Calculated properties

r2SCAN + one-dimensional multiphonon theory with HSE06 coupling predicts that a platinum substitutional on silicon in 3C-silicon carbide (total magnetic moment 0 μB for q = +2 and 1 μB for q = +1) (remark: the same atoms are lower as another defect; the carrier changes its orbital on the way; from an extrapolated curve; other routes probably dominate; such values missed their lab check badly, and real capture can be far faster) has a direct multiphonon-emission cross section for conduction-band electron capture at 300 K, q = +2 of 7.1e-19 cm².